| formula | symmetry | theory | remark | result |
|---|---|---|---|---|
| monoclinic cobalt manganese oxide (CoMn2O6) | C2/m, No. 12 | r2SCAN+U+rVV10 | - | bulk-to-shear modulus ratio 1.60; vl 5.53 km/s; transverse elastic wave velocity vt 3.23 km/s; average acoustic velocity 3.58 km/s; Debye temperature 490 K; κL,min 1.4 W m-1 K-1 |
| monoclinic lithium silver zinc fluoride (Li2Ag2ZnF6) | C2/m, No. 12 | r²SCAN | - | Vzz at the Zn nucleus 1.72 ×10²¹ V/m²; quadrupole asymmetry parameter for zinc 0.22; unsigned quadrupole coupling constant (QCC) of Zn 5.07 MHz; highest pure quadrupole resonance frequency of zinc 1.51 MHz |
| CsPu(SO4)2 | R-3 | r2SCAN+U | - | computed smallest direct gap 2.10 eV; computed Eg (with SOC) 1.93 eV |
| orthorhombic Cu-Al compound Cu3Al | Pmmn, No. 59 | r²SCAN | - | computed VBM–CBM gap 0.00 eV |
| monoclinic ordered Y3GeTe1.5S0.5 | C2/m, No. 12 | r2SCAN+rVV10 | metallic, and in good metals electrons carry most of the heat | bulk-to-shear modulus ratio 1.55; vl 4.83 km/s; transverse elastic wave velocity vt 2.84 km/s; average acoustic velocity 3.15 km/s; Debye temperature 315 K; κL,min 0.66 W m-1 K-1 |
| triclinic palladium chromium fluoride (PdCrF6) | P-1, No. 2 | r2SCAN+U | - | cell volume per atom 12.0 Å³ per atom |
| Y4RuIn2 | C2/m | r²SCAN | - | Y 4d electron count per atom (filled states) 1.9; barycentre of the filled part of the Y 4d band referenced to the Fermi energy -1.56 eV; Ru 4d electron count per atom (filled states) 7.5; barycentre of the filled part of the Ru 4d band referenced to the Fermi energy -2.00 eV; In 5s electron count per atom (filled states) 1.2; barycentre of the filled part of the In 5s band referenced to the Fermi energy -5.69 eV |
| ZrSeI | Pmmn | r2SCAN+rVV10 | - | hyperbolic window width 1.45 eV; mean imaginary dielectric constant ε₂ due to interband transitions at wavelengths of 800 to 2500 nm 0.72 |
| cubic yttrium palladium germanide (YPd4Ge12) | Im-3, No. 204 | r²SCAN | - | small-sphere absorption in water over the 400–700 nm range 11 μm²/μm³; small-sphere absorption in water over the 700–1350 nm range 4.3 μm²/μm³ |
| KCeMgBr6 | P-31c | r2SCAN+U | - | mean net atomic charge of K from Bader analysis 0.87 e; mean net atomic charge of Ce from Bader analysis 2.01 e; mean net atomic charge of Mg from Bader analysis 1.72 e; mean net atomic charge of Br from Bader analysis -0.77 e |
| RbMnHP3O10 | C2 | r2SCAN+U | - | formation energy -2.32 eV per atom |
| orthorhombic La-Sc-Ag compound La6ScAg5 | Cmmm, No. 65 | r²SCAN | - | spectral reflectance R(λ) at 450 nm 45 %; spectral reflectance R(λ) at 550 nm 54 %; spectral reflectance R(λ) at 633 nm 57 %; spectral reflectance R(λ) at 650 nm 57 % |